First-principles data

r2SCAN+rVV10 run on C14H18Br2HgN2 (space group P-1) finished: convex hull distance ΔE_hull = 159 meV per atom, atomisation energy per atom = 4.54 eV atom⁻¹, theoretical density = 2.39 g/cm³, formation enthalpy with spin-orbit coupling = -0.122 eV atom⁻¹